## KPaS2 (R-3m)
r²SCAN+rVV10 results
mean Bader basin volume (K): 20.3 Å³
mean Bader basin volume (Pa): 21.6 Å³
mean Bader basin volume (S): 30.4 Å³

## Ba2Gd(BO3)2Cl (P21/m)
r2SCAN meta-GGA results
field gradient Vzz (Gd): -2.86 ×10²¹ V/m²
field gradient's asymmetry (Gd): 0.01
quadrupole coupling size (Gd): 87.9 MHz
highest NQR line (Gd): 44.0 MHz
field gradient Vzz (Cl): -1.41 ×10²¹ V/m²
field gradient's asymmetry (Cl): 0.72